| Compound | Symmetry | Case | Functional | Remark | Formation energy from the elements [eV per atom] |
|---|---|---|---|---|---|
| Mn2Ga2S5 | No. 164 | FM ordering | LDA | doubtful: it includes the strain energy of another functional's geometry | -0.53 |
| Cd3Mg3Se2Te4 | Cm | - | MACE-MPA-0 (machine-learned potential) | - | -0.76 |